Formula & Case & Functional & Remark & Ec^nl contribution to E_ads [eV] \\
\hline
HF on Ta-ended bare θ-TaN(0001) & coverage 1.12 per nm², reacted: split into F (on Ta) and H (on Ta), 1 F-H bond opened & r2SCAN+rVV10 & the surface is metastable, as it has a lower form & -0.13 \\
SiH4 adsorbed on bare Ru(0001) & coverage 0.99 per nm², reacted: split into SiH (on Ru) and 3 × H (on Ru), 3 Si-H bonds opened & r2SCAN+rVV10 & - & -0.33 \\